First-principles data

[LAK ΔSCF on r2SCAN geometries] InGaZnO₄ in a low-density amorphous state at 5.24 g/cm³, O atom (neighbours Zn at 1.92 Å (which has 4 O), Zn at 2.11 Å (5 O), In at 2.12 Å (6 O), In at 2.16 Å (6 O)), melt-quench model no. 2, without defects (remark: not checked against measurements; a learned potential made the glass): O 1s core-level shift (CLS) from the mean O binding energy in the pristine film = -0.47 eV
[DFT-HSE06] low quartz (silica), Ptᵢ defect, charge +1, spin 1/2, about C2 symmetry, nucleus: Pt with 2 O at 2.05 Å, part of the defect and with the most spin (remark: transition-metal guests' couplings missed their lab check; much of the isotropic part may be the PAW potential's error; the orbital term is left out, and may be large): principal component of A(¹⁹⁵Pt) with the smallest absolute value = 6937 MHz, principal component of A(¹⁹⁵Pt) with the middle absolute value = 7276 MHz, ¹⁹⁵Pt principal hyperfine coupling constant (largest in magnitude) = 8049 MHz, core-polarization part of the isotropic ¹⁹⁵Pt hyperfine coupling = -1185 MHz
[HSE06//r2SCAN+rVV10] aminated monoclinic HfO2(001), with 3.8 bridging NH2 and 3.8 bridging OH per nm², after adsorbing 3.8 HF per nm², 1.05 nm² cell (remark: a rebuilt layer, which a real surface needn't reach; the starting surface has a lower form): E_v of the slab relative to E_vac = -5.50 eV, conduction band edge position of the slab vs. vacuum = -0.54 eV
[r2SCAN+rVV10] 2-atom Mo nanocluster on the Si(100)-(2×1) surface whose dimer atoms are each terminated by one F, lowest-energy configuration found, surface reaction allowed (remark: this method missed its lab check; an atom lies within the surface; it reacts with the surface, and a lower structure may well be missing): E_f/atom, referenced to the bulk metal = 2.40 eV, per-atom atomisation energy of the adsorbed cluster into gas-phase atoms, leaving the clean slab = 3.59 eV
[DFT-PBEsol] Mo in Im-3m, P on Mo's site at the 1/2⟨111⟩ screw dislocation, Burgers vector 1/2⟨111⟩, line along ⟨111⟩, one defect per 8.1 Å of line (remark: the same calculation in r2SCAN missed its lab check in other metals): defect–dislocation interaction energy, with attraction counted as positive = 0.90 eV